First-principles data

Task: estimate the DFT (LDA) result for an anatase TiO<sub>2</sub> supercell of 8 formula units with 1 P substituting for Ti and 1 N for O (minimum-energy configuration among those examined, symmetry P1, at zero applied stress, ideal anatase axes ordered a ≤ b) (remark: the same calculation in PBEsol on the r2SCAN+rVV10 structure missed its lab check).
Answer: ε<sub>∞</sub>,aa 6.67, electronic dielectric constant ε<sub>∞</sub> along b 5.96 and ε<sub>∞</sub> (E ∥ c) 5.88